Simulation summary

Formula, Symmetry, System, Functional, Result
ordered CdAs1.75P0.25, P1, -, HSE06 hybrid DFT, ΔH_mix relative to CdP2 (Pna21) and CdAs2 (Pna21) 8.418 meV atom⁻¹
Nb2Co, I4/mcm, "(101) surface, 9.6 Å film", PET-OMat-S (machine-learned potential), surface energy per unit area 2.34 J m-2